Calculated properties

PBEsol on r2SCAN+rVV10 geometries run on a free-standing (011) film of 8 cation layers cut from polar orthorhombic (Pca21) HfO2, polar axis c, with 1 × (NH2⁻ added on the positive face and H⁺ added on the negative face) per 37 Å² cell (remark: not checked against measurements) finished: surface energy (mean of both faces, relative to the crystal and free NH3 at 0 K) = 1.28 J/m², E_form from bulk monoclinic P21/c and free molecular NH3 at 0 K = 431.0 meV per cation, energy of the parent bulk crystal relative to the bulk monoclinic (P21/c) phase = 60.0 meV per cation
PBEsol on r2SCAN+rVV10 geometries run on a free-standing (010) film of 4 cation layers cut from polar orthorhombic (Pca21) Hf0.5Zr0.5O2, polar axis c, Hf and Zr in alternate planes, with 2 × (O replaced by 2 F) on each face per 27 Å² cell (remark: not checked against measurements; it may have no barrier to the lower form; only metastable) finished: surface energy (mean of both faces, relative to the crystal and free HF and H2O at 0 K) = -0.84 J/m², excess energy over the bulk monoclinic (P21/c) polymorph and free HF and H2O molecules at 0 K = -294.6 meV per cation, total-energy change per oxygen atom of the bare film replaced by 2 F, with uptake of HF and release of H2O (exothermic if negative) = -2.182 eV, absolute vacuum-level difference between the two surfaces = 1.94 eV
PBEsol on r2SCAN+rVV10 geometries run on freestanding (001)-oriented rutile TiO2 (P42/mnm) film 9 cation layers thick, adsorbate-free (remark: not checked against measurements) finished: surface energy (mean of both faces) = 1.48 J/m², absolute vacuum-level difference between the two surfaces = 0.00 eV
one-shot HSE06 on r2SCAN+rVV10 orbitals and geometries run on a free-standing (0001) film of 6 cation layers cut from α (corundum, R-3c) Ga2O3, indexed on a 5.0 × 5.0 × 13.4 Å cell, bare (remark: not checked against measurements) finished: surface energy (mean of both faces) = 1.06 J/m², energy relative to the bulk β (C2/m) phase = 311.4 meV per cation, energy of the crystal that it was cut from relative to the bulk β (C2/m) phase = 72.4 meV per cation
rev-vdW-DF2 run on Al3Ti in I4/mmm, (213) surface, outer planes as cut: Ti/Al/Al/Al at depths of 0.0/0.4/0.7/1.1 Å, axes: 3.8 × 3.8 × 8.6 Å (remark: not checked against measurements) finished: surface energy (at mid-range chemical potentials) = 2.25 J/m², surface energy (Al-poor limit) = 2.16 J/m², surface energy (Al-rich limit) = 2.33 J/m²
r2SCAN on r2SCAN+rVV10 geometries run on a free-standing (110) film of 6 cation layers cut from polar orthorhombic (Pca21) ZrO2, polar axis c, bare (remark: not checked against measurements) finished: surface energy (mean of both faces) = 1.64 J/m², E_rel (reference: bulk monoclinic P21/c) = 683.5 meV per cation, energy of the parent bulk crystal relative to the bulk monoclinic (P21/c) phase = 50.0 meV per cation, absolute vacuum-level difference between the two surfaces = 0.00 eV
HSE06 on r2SCAN+rVV10 geometries run on free-standing wurtzite (P6_3mc) ZnO(0001) slab with 3 cation layers, (2×2) surface cell, OH⁻ on the positive face and H⁺ on the negative face, 2 of each added per 36 Å² (remark: not checked against measurements) finished: surface energy (mean of both faces, relative to the crystal and free H2O at 0 K) = 0.45 J/m², energy above the bulk hexagonal wurtzite phase (P63mc) plus free H2O at 0 K = 167.5 meV per cation
LDA on r2SCAN+rVV10 geometries run on (001)-cut slab of alpha-PbO2-type GeO2 (Pbcn) with 8 cationic layers and vacuum on both sides, orientation given in the axes of a 4.3 × 5.3 × 4.8 Å cell, both faces clean (remark: not checked against measurements) finished: surface energy (mean of both faces) = 1.76 J/m², energy relative to bulk rutile (P42/mnm) = 406.3 meV per cation, ΔE_bulk of the parent crystal vs. rutile (P42/mnm) = 91.3 meV per cation, absolute vacuum-level difference between the two surfaces = 0.00 eV
RPBE//rev-vdW-DF2 run on orthorhombic scandium monosilicide(110) surface in Cmcm, outer planes as cut: Sc/Si/Si/Sc at depths of 0.0/1.0/1.6/2.7 Å, axes: 4.0 × 9.9 × 3.7 Å (remark: not checked against measurements) finished: surface energy = 1.68 J/m²
LDA on r2SCAN+rVV10 geometries run on free-standing rock-salt (Fm-3m) GaN(110) slab with 7 cation layers, adsorbate-free (remark: not checked against measurements; unsure, as the film's gap is nearly or fully closed in r2SCAN+rVV10; it may have no barrier to the lower form; only metastable) finished: surface energy (mean of both faces) = 2.14 J/m², relative energy (bulk P63mc wurtzite taken as zero) = 1352.9 meV per cation, absolute vacuum-level difference between the two surfaces = 0.01 eV
r2SCAN on r2SCAN+rVV10 geometries run on a free-standing (110) film of 10 cation layers cut from rock salt (Fm-3m) MgO, 2×2 cell, with 1 × (3 O replaced by 2 N) on each face per 50 Å² cell (remark: not checked against measurements) finished: surface energy (mean of both faces, relative to the crystal and free NH3 and H2O at 0 K) = 5.10 J/m², energy relative to the bulk rock salt (Fm-3m) phase and free NH3 and H2O at 0 K = 789.5 meV per cation, total energy change from the clean film per replacement of 3 O by 2 N, with NH3 uptake and H2O release (exothermic if negative) = 7.996 eV, absolute vacuum-level difference between the two surfaces = 0.01 eV
one-shot HSE06 on r2SCAN+rVV10 orbitals and geometries run on free-standing (01-11) film of 6 cation layers cut from hexagonal (P-3m1) La2O3, orientation given in the axes of a 3.9 × 3.9 × 6.1 Å cell, both faces clean (remark: not checked against measurements) finished: surface energy (mean of both faces) = 0.67 J/m², energy relative to the bulk hexagonal (P-3m1) phase = 191.7 meV per cation
LDA on r2SCAN+rVV10 geometries run on free-standing (110) film of 10 cation layers cut from zinc blende (F-43m) AlN, hkl for a 4.4 × 4.4 × 4.4 Å cell, 2×2 in-plane cell, +3 HF per face per 54 Å² (remark: not checked against measurements) finished: surface energy (mean of both faces, relative to the crystal and free HF at 0 K) = -0.48 J/m², energy above the bulk hexagonal wurtzite phase (P63mc) plus free HF at 0 K = -35.3 meV per cation, energy of the crystal that it was cut from relative to the bulk wurtzite (P63mc) phase = 45.3 meV per cation, E_ads per HF on the clean slab (negative if exothermic) = -3.443 eV
LDA on r2SCAN+rVV10 geometries run on unsupported 8-cation-layer slab model of the (01-12) surface of α-Al2O3 (corundum, R-3c), each surface loses 1 O per 24 Å² cell and gains 2 F per O lost, hkl referred to a 4.8 × 4.8 × 13.0 Å cell (remark: not checked against measurements) finished: surface energy (mean of both faces, relative to the crystal and free HF and H2O at 0 K) = 0.73 J/m², energy relative to the bulk α (corundum, R-3c) phase and free HF and H2O at 0 K = 138.8 meV per cation, total-energy change per oxygen atom of the bare film replaced by 2 F, with uptake of HF and release of H2O (exothermic if negative) = -1.975 eV, absolute vacuum-level difference between the two surfaces = 0.01 eV